DFT results

ZnO in R3m by N12 -> theoretical lowest direct bandgap 1.274 eV [observed: ZnO (wurtzite, P63mc): band gap 3.4 eV (300 K)]
AuScGe in F-43m, +1.6% [111] uniaxial strain, lateral dimensions fixed by GW (G0W0 from HSE06) -> theoretical lowest direct bandgap 1.014 eV
CsHO in Cmc21, (001) biaxial strain, ε = +1.5% by DD-r2SCANH -> theoretical lowest direct bandgap 7.415 eV
wurtzite-stannite Cu2MgSiSe4, +1.2% [010] uniaxial strain by HISS+SOC -> theoretical lowest direct bandgap 2.560 eV
PtSnS2TeSe in C2/m by rVV10 (remark: doubtful: the gap is so narrow that the bands may be crossed or inverted) -> theoretical lowest direct bandgap 0.201 eV
CuAgK2Te2 in P-6m2 by evGW@r2SCAN -> theoretical lowest direct bandgap 1.548 eV
ordered In0.5Ga0.5S0.25Se0.75 in Pm, (001) biaxial strain, ε = -1% by HSE06+D3(BJ) -> theoretical lowest direct bandgap 1.608 eV, strain-induced change in total energy 1.692 meV atom⁻¹, average in-plane normal stress (+ tensile, − compressive) -1.103 GPa
ZnSr2O3 in Pnma, (100) plane strained biaxially by +2%, remaining dimensions unchanged by PBE0 -> theoretical lowest direct bandgap 4.779 eV
ordered Ga0.25Al0.75P0.25As0.75 in Cm, (010) biaxial strain, ε = -1% by PBEsol -> theoretical lowest direct bandgap 1.501 eV
Sc2Te3 in R-3c by HSE06 -> theoretical lowest direct bandgap 1.175 eV
TiClI3 in P63mc, at 1.5 GPa by HSE06+D3 -> theoretical lowest direct bandgap 2.621 eV
AgAlO2 in P63/mmc, +1.5% biaxial strain in the (11-20) plane by HSE06 -> theoretical lowest direct bandgap 3.789 eV